DFT results

With LDA, we obtain for YGaAlN$_{3}$ (space group P3m1) a mean high-frequency relative permittivity of 6.588.
Calculations on Ni$_{3}$Sn$_{3}$In (space group Cm) with r²SCAN yield a near-Fermi-level density of states (DOS, window half-width ≈ 0.2 eV) of 0.473 states/eV per atom.
With LDA, we obtain for ordered Cd$_{0.75}$Zn$_{0.25}$Se$_{0.5}$Te$_{0.5}$ (space group P3m1) (remark: doubtful: the gap is so narrow that the bands may be crossed or inverted) a computed band-gap energy of 0.02 eV.
Measurements on TlCl (CsCl type, Pm-3m) find a longitudinal speed of sound of 2.271 km/s (298 K, Hill average from single-crystal constants, ultrasonic pulse) and a transverse speed of sound of 1.159 km/s (298 K, Hill average from single-crystal constants, ultrasonic pulse). Measurements on TlCl (Pm-3m) find a shear modulus of 9.2 GPa, a Young's modulus of 24 GPa and a Poisson's ratio of 0.33. Calculations on TlCl (space group Cmcm) with rev-vdW-DF2 yield a Voigt–Reuss–Hill shear modulus of 6.57 GPa, an isotropic Young's modulus in the Voigt–Reuss–Hill (VRH) scheme of 17.72 GPa, a Poisson's ratio (Hill) of 0.349, a polycrystalline longitudinal sound velocity of 2.083 km/s and a transverse wave speed c$_{T}$ in a polycrystalline solid of 1.004 km/s.
Calculations on HfZrVO6 (space group P3m1) with SevenNet-0 (machine-learned potential) yield a B$_{0}$ of 218 GPa.
Calculations on AuBr (space group P42/ncm) (-1.5% uniaxial strain along [100]) with PBE0@PBE yield a computed band-gap energy of 3.13 eV.
Calculations on Al$_{2}$TaCo$_{3}$ (space group Cm) with PBEsol yield an atomic volume of 12.5 Å³ per atom.
Calculations on ordered Cd$_{0.2}$Hg$_{0.8}$S (space group I$\bar{4}$m2) (+4.5% axial strain in the [110] direction) with PET-OMat-S (machine-learned potential) yield a total energy per atom referenced to zero strain of 4.688 meV atom⁻¹ and a uniaxial stress (+ tensile, − compressive) of 1.251 GPa.